r2SCAN gives In3Zn3Zr2 [Pmmm, No. 47] a volume of 19.0 Å³/atom.